Computed values

AlGa3N2P2 in P3m1
functional: PBE
remark: doubtful: it includes the strain energy of another functional's geometry
energy of mixing from Al2NP and Ga2NP in the P3m1 structure: 25.57 meV/atom